First-principles data

1. orthorhombic Ge3SeTe2 [Pmmn], -1% biaxial strain in the (100) plane: DFT-HSE06 calculated direct band gap 0.665 eV, total energy per atom referenced to zero strain 1.468 meV per atom, average in-plane stress (tensile positive) -0.771 GPa
2. monoclinic germanium disulphide [P2_1/c], on the lattice of SiS2: r2SCAN+D3(BJ) hole effective mass m_h* harmonically averaged over directions 0.735 m_e